(101)-oriented alpha-cristobalite SiO$_2$ with a silanol number of 4.9 OH/nm2 (all single silanols), reaction O-InEt2* + NH3 → O-InEt(NH2)* + C2H6 (co-reactant's ligand exchange; following O-H* + InEt3 → O-InEt2* + C2H6; the grafted In is bonded to one O and one OH of the surface), A$_{cell}$ = 1.63 nm² by r2SCAN+rVV10 (remark: not checked against measurements; includes a rearrangement of the surface) → reactant adsorption energy (negative if bound) -0.80 eV
Si(100)-2×1 slab with the dangling bond of every dimer atom saturated by one H, reaction Si-H* + GaEt3 → Si-Et* + GaHEt2 (ligand's swap with surface hydrogen), A$_{cell}$ = 1.18 nm² by RPBE//r2SCAN+rVV10 (remark: not checked against measurements) → reactant adsorption energy (negative if bound) 0.40 eV, E$_{rxn}$ (non-interacting reactants to non-interacting products) -0.04 eV, overall reaction energy at the most favourable site found (isolated reactants → isolated products) 0.01 eV, energy change on going from infinitely separated reactants to surface-bound products, before any desorb 0.68 eV, energy required to desorb the gaseous product -0.72 eV
Cl-Ge(100) surface (2×1, 1 Cl on each dimer atom), etch step (*Ge)GeCl3 + HF(g) → *GeH + GeCl3F(g) (HF breaking the last Ge-Ge back bond; once the site has reacted with 2 Cl2), A$_{cell}$ = 1.28 nm² by rev-vdW-DF2//r2SCAN+rVV10 (remark: not checked against measurements; includes the strain of a crowded layer) → reactant adsorption energy (negative if bound) -0.35 eV